When a C atom (bonded to H and 2 C, and to Rh of the surface; one of 5 alike) of intact adsorbed aniline on bare Rh(111) (coverage 1.01 per nm²) is calculated with r2SCAN ΔSCF on r2SCAN+rVV10 geometries (remark: not checked against measurements), the core-level C 1s binding-energy shift (relative to C bonded to H and 2 C in gaseous aniline, 1.39 and 1.39 Å from its heavy neighbours, after adding the adsorbate-free surface's work function) is -0.22 eV, the initial-state part of the C 1s shift (relative to C bonded to H and 2 C in gaseous aniline, 1.39 and 1.39 Å from its heavy neighbours, after adding the adsorbate-free surface's work function) is 2.46 eV and the final-state (screening) part of the C 1s shift (relative to C bonded to H and 2 C in gaseous aniline, 1.39 and 1.39 Å from its heavy neighbours, after adding the adsorbate-free surface's work function) is -2.68 eV.